DFT results

Within r2SCAN+rVV10, a (110) slab of L10 RhV (15.3 Å film) is found to have a vacuum work function of 4.7 eV. Within r2SCAN+D3(BJ), the (10-10) surface of Mg3CuAl3Ge2 (P-62m) (11.6 Å film) is found to have a vacuum work function of 3.9 eV. Within r2SCAN+rVV10, a (010) slab of monoclinic Ni3W4 (No. 8) (6.6 Å film) (remark: doubtful: the cell's symmetry or starting geometry may have kept it from a lower structure) is found to have a vacuum work function of 4.4 eV. A (10-10) slab of trigonal Cu2MgPd3 (No. 164) (11.1 Å film) was studied in LDA (remark: doubtful: the k-mesh, or the interpolation on it, may be too coarse), where its vacuum work function equals 4.7 eV. The (010) surface of YbPtGe (Pnma) (4.4 Å film) was studied in PBEsol, where its vacuum work function equals 3.6 eV. Within MS-B86bl, a (010) slab of orthorhombic AlAu4 (No. 65) (4.9 Å film) (remark: doubtful) is found to have a vacuum work function of 4.7 eV. Within PBEsol, a (100) film of K2PdS2 (about 9 Å thick) is found to have a vacuum work function of 2.8 eV. A (110) slab of tetragonal ordered Hf0.25Zr0.5Ti0.25N (No. 99) (11.2 Å film) was studied in optB88-vdW, where its vacuum work function equals 2.7 eV. Within HSE06, the (11-20) surface of HfNbCN (P3m1) (7.8 Å film) is found to have a vacuum work function of 4.0 eV. The (010) surface of Y6PdCu5 (Cmmm) (7.3 Å film) was studied in BEEF-vdW, where its vacuum work function equals 3.4 eV. The (010) surface of Ag2Te2S (C2/m) (6.4 Å film) was studied in PBEsol, where its vacuum work function equals 4.9 eV. A (111) slab of L12 Ag3In (9.6 Å film) was studied in PBEsol, where its vacuum work function equals 4.6 eV. A (111) slab of cubic Se (No. 221) (12.9 Å film) was studied in r²SCAN, where its vacuum work function equals 5.2 eV. Experiment gives Se (gray, P3121) a work function of 5.9 eV (listed as electronic, not thermal, work function). A (100) film of MgSbZr (about 11 Å thick (on the ordered crystal's own axes), with In for the outermost Mg) was studied in PBEsol, where its vacuum work function equals 4.0 eV. A (001) slab of orthorhombic CoGeMo (No. 62) (6.9 Å film) was studied in r²SCAN, where its vacuum work function equals 4.4 eV. Within HSE06, a (100) film of Au2Zr (about 7 Å thick) is found to have a vacuum work function of 4.0 eV. Within HSE06, a (110) film of Cu2PdSc2 (about 12 Å thick (on the ordered crystal's own axes), with Ni for the outermost Cu) is found to have a vacuum work function of 3.5 eV. A (100) film of B2CoMo2 (about 11 Å thick, with Rh for the outermost Co) was studied in HSE06, where its vacuum work function equals 4.4 eV. The (11-20) surface of AlBiS2 (R-3m) (8.7 Å film) was studied in r2SCAN+SOC, where its vacuum work function equals 5.1 eV. Within LDA, a (100) slab of monoclinic AgSrTe3V (No. 11) (7.6 Å film) is found to have a vacuum work function of 4.7 eV. The (100) surface of Ta2PtPd4 (C2/m) (8.9 Å film) was studied in LDA, where its vacuum work function equals 4.6 eV. A (101) slab of tetragonal NbSn2 (No. 140) (6.5 Å film) was studied in LDA (remark: doubtful: the cells may differ in a second way, such as a distortion that only some of them made, so their differences needn't come from the stated change), where its vacuum work function equals 4.3 eV. A (110) slab of orthorhombic Mo2NbW3 (No. 74) (6.1 Å film) was studied in r2SCAN+SOC, where its vacuum work function equals 4.0 eV. A (10-10) slab of hexagonal BaNi3 (No. 194) (10.6 Å film) was studied in r²SCAN, where its vacuum work function equals 3.1 eV. Within HSE06, the (100) surface of BaGaAl (P4/nmm) (11.1 Å film) (remark: doubtful) is found to have a vacuum work function of 2.7 eV. The (001) surface of ScTiSi (P4/nmm) (7.2 Å film) was studied in r2SCAN+rVV10, where its vacuum work function equals 3.2 eV. Within r²SCAN, a (110) slab of L21 Cu2InMn (8.6 Å film) is found to have a vacuum work function of 4.4 eV. Within PBEsol, the (110) surface of LaSc5Zn4 (P4/mmm) (7.0 Å film) is found to have a vacuum work function of 3.6 eV. A (110) slab of monoclinic Al5Ni4Ru (No. 12) (7.7 Å film) was studied in WC, where its vacuum work function equals 4.4 eV. A (11-20) slab of hexagonal AsSc2Te (No. 194) (5.9 Å film) was studied in PBEsol, where its vacuum work function equals 3.8 eV. Within r²SCAN, a (100) slab of tetragonal GeOSc (No. 129) (7.4 Å film) is found to have a vacuum work function of 4.0 eV. A (110) slab of tetragonal CrO4Pd (No. 109) (6.7 Å film) was studied in LDA, where its vacuum work function equals 6.5 eV.